Computed values

Formula & System & Method & Result \\
\hline
gallium nitride & Ca$_\text{Ga}$–Fe$_\text{Ga}$, charge -1, spin 5/2, about Cs symmetry, nucleus: Ga with 4 N at 1.94 to 1.96 Å, 3.19 Å from the atom with the most spin, mean of 2 alike & hybrid DFT (HSE06) & C$_{Q}$(⁶⁹Ga) -2.53 MHz; asymmetry parameter η 0.44; Voronoi atomic spin population ρ 0.009 electrons; atomic s spin population ρ$_{s}$ (PAW sphere) 0.002 electrons; N$_{p}$↑ − N$_{p}$↓ in the atom's PAW sphere 0.004 electrons; atomic d spin population ρ$_{d}$ (PAW sphere) 0.004 electrons \\
monoclinic gallium(III) oxide & Fe$_\text{Ga}$–S$_\text{O}$, charge 0, spin 5/2, on the O site with 3 Ga at a mean 1.91 Å and the Ga site with 6 O at a mean 2.00 Å, about C1 symmetry, nucleus: Ga with 4 O at 1.83 to 1.86 Å, 3.35 Å from the atom with the most spin & r²SCAN on HSE06 geometries & C$_{Q}$(⁶⁹Ga) -14.3 MHz; Voronoi atomic spin population ρ 0.007 electrons \\